r2SCAN gives Zr4TaB2 (C2/m) a total magnetic moment per atom of 0.0 μB/atom. r2SCAN predicts that Ba5YO6 (C2/m) has a total magnetic moment per atom of 0.0 μB/atom. r2SCAN+U gives Na4Fe3OsO12 (P-1) a total magnetic moment per atom of 0.6 μB/atom. r2SCAN gives VMo2Cr (Pmna) a total magnetic moment per atom of 0.0 μB/atom. r2SCAN gives NaSbF6 (Ia-3) a total magnetic moment per atom of 0.0 μB/atom. r2SCAN+U+rVV10 predicts that TiTa3O6 (R-3) has a total magnetic moment per atom of 0.0 μB/atom. r2SCAN predicts that LaFe5P3 (Pnma) has a total magnetic moment per atom of 0.0 μB/atom. r2SCAN gives HfTi2N4 (P2/c) a total magnetic moment per atom of 0.0 μB/atom.